Q: What does ωB97X-D3(BJ) give for an intermediate of the gas-phase ligand exchange RhCp(CO)2 + AlH3 → RhH(CO)2 + AlH2Cp (singlet, with both the old and the new bonds, off the path)?
A: The Al-C distance (bond that the reaction forms) is 2.11 Å and the Al-C Mayer bond order (bond that the reaction forms) is 0.84.

Task: estimate the HSE06 on r2SCAN geometries result for an O atom (bonded to 4 In; 3.47 Å from the defect) at interstitial H (charge +1; as a hydroxyl; nearest metals Zn at 2.2 Å, Ga at 2.5 Å, In at 2.6 Å, In at 2.9 Å and In at 2.9 Å) in amorphous In-Ga-Zn oxide (In:Ga:Zn = 3:1:2) (remark: such values missed their lab check; a learned potential made the glass).
Answer: quadrupole coupling C_Q of ¹⁷O -2.58 MHz

Task: estimate the HSE06+rVV10 on r2SCAN+rVV10 geometries result for an isolated Cu atom on suspended defect-free single-layer h-BN, strained 2% biaxially in tension (remark: not checked against measurements).
Answer: barrier to pass through the sheet from where it lands 6.62 eV

Task: estimate the PBEsol ΔSCF on r2SCAN+rVV10 geometries result for an O atom (bonded to H and C) of intact adsorbed tBuCOOH on bare Ru(0001) surface (at a coverage of 0.99/nm²) (remark: not checked against measurements).
Answer: core-level O 1s binding-energy shift (relative to O bonded to H and C in gaseous tBuCOOH, after adding the adsorbate-free surface's work function) -1.59 eV

Q: What does r2SCAN+rVV10 give for a polar o-phase (Pca21) HfO2 (001) film with 8 layers of metal ions and vacuum on both sides (polar axis along c, uptake of 2 H2O per face per 26 Å² cell, face polarity as cut) (remark: not checked against measurements; the film left that phase as it relaxed, and what it became depends on the search)?
A: The mean cation Bader charge in cation layer 1 (counted from the polarization's positive face) is 2.68 e, the mean cation Bader charge in cation layer 2 (counted from the polarization's positive face) is 2.66 e, the mean cation Bader charge in cation layer 3 (counted from the polarization's positive face) is 2.65 e, the mean cation Bader charge in cation layer 4 (counted from the polarization's positive face) is 2.65 e, the mean cation Bader charge in cation layer 5 (counted from the polarization's positive face) is 2.65 e and the mean cation Bader charge in cation layer 6 (counted from the polarization's positive face) is 2.65 e.

Task: estimate the RPBE//rev-vdW-DF2 result for the decomposition of surface-bound CH3NH2 to surface-bound CH2NH2 and hydrogen adatom on Co(0001).
Answer: activation barrier from the adsorbed reactant 1.21 eV and energy of the transition state relative to the gas-phase reactant 0.83 eV

Task: estimate the rev-vdW-DF2 result for MoOI3 adsorbed on Si-terminated tetragonal MoSi2(112) (remark: this method missed its lab check on binding energies; some starts fell apart, so it may be short-lived).
Answer: harmonic free energy of adsorption at 10 Pa (200 °C) -2.47 eV, harmonic free energy of adsorption at 10 Pa (300 °C) -2.16 eV and harmonic free energy of adsorption at 10 Pa (400 °C) -1.85 eV

Q: What does DD-PBE0 on HSE06 geometries give for a magnesium substitutional on indium neighboring an indium-site vacancy in bixbyite In2O3 (charge 0, spin 1, on the In site with 6 O at a mean 2.18 Å and the In site with 6 O at a mean 2.19 Å, about C1 symmetry) (remark: such values missed their lab check; not corrected for spin contamination)?
A: The zero-field splitting D (spin-spin part only) is 55336 MHz and the size of the zero-field splitting E (spin-spin part only) is 375 MHz.

Task: estimate the HSE06 result for cobalt at a substitutional site in diamond-cubic Ge (total magnetization (μB): 2 for q = -1, 3 for q = -2) (remark: this level is far from its measurements; from an extrapolated curve; such barriers missed their lab check, and real ones can be far lower).
Answer: classical capture barrier from the configuration-coordinate curves (hole capture at charge -2) 0.75 eV

Task: estimate the PBEsol on HSE06 geometries result for a chromium substitutional on silicon in β-Si3N4 (charge +1, spin 1/2, about Cs symmetry, nucleus: Si with 4 N at 1.72 to 1.77 Å, 3.06 Å from the atom with the most spin).
Answer: net spin on the atom (in its Voronoi cell) 0.004 electrons

Task: estimate the RPBE//r2SCAN+rVV10 result for the etch step SOCl2(g) → Cl (on 1 Si) + SOCl (on 1 Si) (SOCl2 breaking its S-Cl bond) on bare Si(100) slab with p(2×2) dimer buckling (1.18 nm² slab model) (remark: not checked against measurements).
Answer: adsorption energy before reaction (negative if bound) -0.52 eV, reaction energy (from the separated reactants to the product) -1.82 eV and reaction energy (from the separated reactants to the product, at the best site found) -2.04 eV

Q: What does r2SCAN+rVV10 give for one Rh atom on free-standing monolayer 1H-WS2 with a vacancy of one W and all its six S neighbours (where it lands) (remark: this method missed its lab check)?
A: The distance from the sheet's mid-plane is 0.01 Å.

Q: What does LDA give for LaScO3 with the perovskite structure ((001) film coherently strained by -2% in plane, P21/m, pseudocubic frame with a ≤ b, monodomain at 0 K and fixed strain) (remark: not checked against measurements)?
A: The mean static permittivity is 28.1, the static permittivity normal to the film is 32.2, the static permittivity along a is 24.9, the static permittivity along b is 27.4 and the static permittivity along c is 32.2.

Q: What does r2SCAN+rVV10 give for an MFM capacitor at V = 0 (film: Pca21 Hf0.5Zr0.5O2 (001), both electrodes: TaC (111) with C termination) (8 cation planes thick, ordered alloy, rock-salt TaC strained to fit the film, single domain, polarization counted from cubic fluorite) (remark: not checked against measurements; an electrode reconstructed; an interface reacted)?
A: The out-of-plane zero-field polarization of the structure in the film's middle (counted from cubic fluorite) is 60.4 μC/cm², the electric displacement field in the film's middle is 60.9 μC/cm² and the out-of-plane strain in the film's middle (relative to the bulk at the same in-plane lattice) is -0.6 %.

Q: What does PBE0-D3(BJ)//ωB97X-D3(BJ) give for gaseous CoI(CO) (name: carbonyliodocobalt) (remark: not checked against measurements)?
A: The adiabatic electron affinity is 1.75 eV.

Task: estimate the r2SCAN result for the C54 TiSi2(001) / CsCl-type RhAl(110) junction (lowermost crystal listed first, lattice-matched at 5:8 surface cells with up to 1% strain, close-packed rows rotated in plane by 23° from the preceding crystal's, axes a, b, c in order of increasing length) (remark: an idealized interface).
Answer: net Bader charge per area of the lower TiSi2 2.0 e/nm² and net Bader charge per area of the upper RhAl -2.0 e/nm²

Task: estimate the scalar-relativistic r2SCAN result for an isolated pair of neutral Sc and Br atoms (lowest electronic state found, spin-unrestricted).
Answer: expectation value of S² (0.25 Å apart) 0.00, expectation value of S² (0.3 Å apart) 0.00, expectation value of S² (0.35 Å apart) 0.00, expectation value of S² (0.4 Å apart) 0.00, expectation value of S² (0.45 Å apart) 0.00 and expectation value of S² (0.5 Å apart) 0.00

Q: What does RPBE//r2SCAN+rVV10 give for the etch reaction 1/2 Ga2O3(s) + 3 HCl(g) + TMEDA(g) → GaCl3(TMEDA)(g) + 1.5 H2O(g) (TMEDA = tetramethylethylenediamine) of solid Ga2O3 (C2/m) (remark: only r2SCAN+rVV10 has a lab check's verdict)?
A: The overall reaction energy per atom removed is -1.80 eV.

Task: estimate the HSE06-D3(BJ)//r2SCAN+rVV10 result for a neutral As atom on Si's site in H-covered Si(001)-2×1 (lateral cell area of 2.36 nm²) (remark: r2SCAN+rVV10 missed its lab check; its electronic state is in doubt).
Answer: segregation energy from the ninth atomic layer to the sixth atomic layer (negative if favourable) 0.01 eV and segregation energy from the ninth atomic layer to the top atomic layer, with that site's H gone to the gas as ½ H2 (negative if favourable) -0.95 eV

Q: What does transition-state theory on HSE06-D3(BJ)//r2SCAN+rVV10 give for the reaction [C4H12NSi]* + Mo(CO)6 → [C4H12NSi]Mo(CO)5* + CO at a full inhibitor layer of bis(dimethylamino)dimethylsilane (bound by SiMe2(NMe2)2 + H* → SiC4H12N* + C2H7N; 1.8 per nm²) on a-Al2O3 with an OH site density of 7.2 sites/nm² (1.11 nm² surface unit cell, gas-phase pressure of 10 Pa) (remark: not checked against measurements; an unconfirmed saddle; one patch of a glass that a learned potential made; the slab has a lower form; with estimated vibrations)?
A: The log10 of the net rate per site in s⁻¹, ignoring competing reactions (150 °C) is -18.0, the log10 of the net rate per site in s⁻¹, ignoring competing reactions (250 °C) is -14.7 and the log10 of the net rate per site in s⁻¹, ignoring competing reactions (350 °C) is -12.5.

Q: What does PBEsol give for C-substituted O site in an a-SiO2 stack with W(110) electrodes on both sides and 1.8 more O per square nanometre (N = 8.8×10¹³ cm⁻², 1.2 Å from the electrode's outermost plane at interface 1, site with 1 Si and 2 W bonds) (remark: one site in one model; not checked against measurements)?
A: The formation energy at the electrode's Fermi level (against graphite and O2 molecules) is 3.56 eV.

Task: estimate the rev-vdW-DF2 on r2SCAN+rVV10 geometries result for one Pd atom on free-standing pristine monolayer 1T-HfS2 (remark: the same calculation in r2SCAN+rVV10 missed its lab check; may not be converged).
Answer: energy relative to the free atom (at the transition state for passing through) -0.80 eV

Q: What does r2SCAN-D4//ωB97X-D3(BJ) give for gas-phase ReF homolysis to Re and F (remark: not checked against measurements; includes a large, rough spin-orbit shift; a ground state's spin is unsure)?
A: The bond dissociation energy at 0 K is 4.74 eV.

Task: estimate the PBEsol on HSE06 geometries result for interstitial H (charge +1; 0.4 Å into the amorphous Al2O3 from the interface; nearest its centre are H at 0.0 Å, O at 1.0 Å and O at 1.6 Å) in a stack of amorphous Al2O3 film on amorphous SiO2 (remark: atoms' shifts narrowly missed their lab check; one small model of the interface).
Answer: initial-state O 1s binding-energy shift caused by the defect (one atom 2.6 Å from the defect's centre) 0.72 eV, initial-state Si 2p binding-energy shift caused by the defect (one atom 2.7 Å from the defect's centre) 0.82 eV, initial-state O 1s binding-energy shift caused by the defect (one atom 3.1 Å from the defect's centre, the lower in value of 2 sorts there) 0.66 eV, initial-state O 1s binding-energy shift caused by the defect (one atom 3.1 Å from the defect's centre, the higher in value of 2 sorts there) 0.84 eV, initial-state Al 2p binding-energy shift caused by the defect (one atom 3.1 Å from the defect's centre) 0.44 eV and initial-state O 1s binding-energy shift caused by the defect (one atom 3.2 Å from the defect's centre, the lower in value of 2 sorts there) 0.64 eV

Q: What does r2SCAN give for zinc-blende SiC (3C, F-43m) containing 4.5×10²⁰ As atoms/cm³ in place of 0.926% of the C atoms (periodic dopants in the neutral charge state, lattice vectors of the r2SCAN-relaxed undoped host) (remark: not checked against measurements)?
A: The change from spin-orbit coupling in the Fermi level's depth in the band (undoped host with as many electrons in rigid bands) is -0.001 eV.

Q: What does rev-vdW-DF2 give for a layer of atomic H on the Al/Ir-terminated IrAl(110) surface (9.8 H atoms/nm²) (remark: this method missed its lab check on pure metals)?
A: The mean adsorption energy per H atom (H taken from gaseous ½ H2, negative if exothermic) is -0.58 eV.

Q: What does r2SCAN give for an O atom (bonded to 1 In and 3 Zn; 2.96 Å from the defect) at interstitial H (charge +1; as a hydroxyl; nearest metals Ga at 2.4 Å, Zn at 2.7 Å, Zn at 2.9 Å, Zn at 2.9 Å and Ga at 3.1 Å) in a-InGaZnO4 at a low density of 5.24 g/cm³ (remark: such values missed their lab check; a learned potential made the glass)?
A: The quadrupole coupling C_Q of ¹⁷O is 3.37 MHz and the field-gradient asymmetry η is 0.47.

Task: estimate the scalar-relativistic r2SCAN result for an isolated pair of neutral Si and K atoms (lowest electronic state found, relative to the separate atoms) (remark: not checked against measurements).
Answer: interaction energy (1 Å apart) 82.40 eV, interaction energy (1.1 Å apart) 54.44 eV, interaction energy (1.2 Å apart) 35.96 eV, interaction energy (1.3 Å apart) 23.97 eV, interaction energy (1.4 Å apart) 16.21 eV and interaction energy (1.5 Å apart) 11.14 eV

Task: estimate the HSE06 result for Hf on La's site in hexagonal La2O3 (P-3m1) (in its lowest form at each charge) (remark: not checked against measurements).
Answer: change in formation energy at a hydrostatic volume change of -1.5% (charge -1, Fermi level at the valence band top) -16 meV, change in formation energy at a hydrostatic volume change of +1.5% (charge -1, Fermi level at the valence band top) -6 meV, change in formation energy at -2% biaxial strain in the (001) plane (charge -1, Fermi level at the valence band top) -86 meV, change in formation energy at +2% biaxial strain in the (001) plane (charge -1, Fermi level at the valence band top) -131 meV, change in formation energy at -1% strain under uniaxial stress along [100] in the most favourable orientation (charge -1, Fermi level at the valence band top) -66 meV and change in formation energy at +1% strain under uniaxial stress along [100] in the most favourable orientation (charge -1, Fermi level at the valence band top) -80 meV

Task: estimate the r2SCAN+rVV10 result for polar orthorhombic (Pca21) HfO2 with Sc on 6.25% of the cation sites, compensating vacancies on 1.56% of the O sites and uncompensated vacancies on 1.56% of the O sites (stress-free, one quasi-random Hf30Sc2O62 cell) (remark: not checked against measurements).
Answer: mean static permittivity (at fixed strain) 20.9, mean optical permittivity 4.87, static permittivity along the long axis a (at fixed strain) 18.6, static permittivity along b (at fixed strain) 22.3 and static permittivity along the polar axis c (at fixed strain) 21.9

Q: What does PBE0-D3(BJ) give for the gas-phase reaction Zn(NEtMe)2 → ZnH(NEtMe) + MeN=CHMe (remark: not checked against measurements)?
A: The activation enthalpy at 298 K (one step) is 167.1 kJ/mol and the activation entropy at 298 K and 1 bar (one step) is -6 J/(mol K).

Task: estimate the one-shot HSE06 on r2SCAN+rVV10 orbitals and geometries result for a polar o-phase (Pca21) ZrO2 (101) film with 8 layers of metal ions and vacuum on both sides (polar direction c, 37 Å² surface cell with 1 F⁻ attached to the positive face and 1 O exchanged for F on the negative face) (remark: not checked against measurements; the k-mesh can miss a band edge).
Answer: electron affinity (from the bulk band edge, polarization's positive face) 2.03 eV and electron affinity (from the bulk band edge, polarization's negative face) 2.71 eV